Calculations on Hf substituting for Nb (Hf_Nb) (site 2 of 2) in orthorhombic RhNb in Pmma (1-in-12 replacement) with r²SCAN+SOC (remark: doubtful: it includes the strain energy of another functional's geometry) yield an energy of substitution of -0.47 eV.
With HSEsol, we obtain for orthorhombic PdRh₄ in Immm (remark: doubtful: a missing or small moment may come from starting with too little spin, or none) a volume per atom of 13.4 Å³/atom.
Calculations on the (100) surface of SnGeO4 in Pmmm (7.6 Å film) with PBEsol yield an E_surf of 1.85 J m-2.
With BEEF-vdW, we obtain for trigonal Al₃CuY₂ (112̄0) in P3m1 (t_film = 4.4 Å) a density of states within about 0.2 eV of the Fermi energy of 0.911 states/eV per atom.
With HSE06, we obtain for Mg substituting for Au (Mg_Au) in tetragonal AuKSe₂ in P4/mbm (doped with 25% magnesium) a theoretical widest DOS gap near the Fermi level E_F of 1.240 eV and a theoretical E_gap (HOMO-LUMO) of 0.000 eV.
Calculations on a neutral Mg vacancy in MgCd2HgTe4 in P3m1 (32-atom cell) with sX-LDA (remark: doubtful: the moment doesn't fit the electron count, so bands are partly filled on this k-mesh) yield a theoretical widest DOS gap near the Fermi level E_F of 0.806 eV, a theoretical E_gap (HOMO-LUMO) of 0.000 eV, a total magnetic moment per cell of 1 Bohr magnetons and a maximum local spin moment of 0.254 Bohr magnetons.
With r²SCAN+D3(BJ), we obtain for neutral interstitial O (Oᵢ) in hexagonal Sn₃Y₁₀As₃ in P6̄2m (supercell size: 32 atoms) a density of states within about 0.4 eV of the Fermi energy of 0.625 states/eV per atom.
With optB88-vdW, we obtain for neutral Ru on the Se site (Ru_Se) (site 1 of 4) in monoclinic RuTa₃Se₈ in Cm (24-atom supercell, referenced to the pure elements) (remark: doubtful: it includes the strain energy of another functional's geometry) an energy of formation of 3.78 eV.
Calculations on a thin (100)-oriented layer of SnZnCo (ca. 10 Å thick, in the ordered crystal's own setting, outermost Co sites occupied by Fe) with PBEsol yield a net magnetization of 0.33 Bohr magnetons per atom.
Calculations on hexagonal Pb₃Ca₅ in P6₃/mcm with r²SCAN+SOC yield a density of states within about 0.4 eV of the Fermi energy of 0.547 states/eV per atom.
With HSE06, we obtain for rhombohedral CdPb₃S₂Se₂ (112̄0) in R3̄m (t_film = 4.2 Å) an electron affinity χ of 2.85 eV.
With r²SCAN+rVV10, we obtain for triclinic PdCoPt₆Fe₈ in P1̄ a maximum local spin moment of 3.341 Bohr magnetons.
Calculations on monoclinic W₃SeS₄Te in Cm with LDA yield a theoretical electronic band gap of 0.86 eV.
With r2SCAN, we obtain for a neutral Nb-on-Ti antisite in Ti2NbGe2 in P4/mbm (40-atom cell) an average displacement of first-nearest-neighbor atoms away from the defect site of 0.027 Å and a max. displacement of host atoms of 0.041 Å.
With HSE12s, we obtain for the (010) surface of IrNi5Zn6 in Cmmm (12.2 Å film) an E_vac − E_F of 4.45 eV.
Calculations on orthorhombic WScO₄ in Cmmm with r2SCAN yield a unit cell dimension a of 6.654 Å, a length of lattice vector b of 6.939 Å, a c of 3.009 Å, a density ρ of 6.998 g/cm^3, a mean nearest-neighbour (NN) spacing of 1.971 Å and a shortest nearest-neighbor distance of 1.901 Å.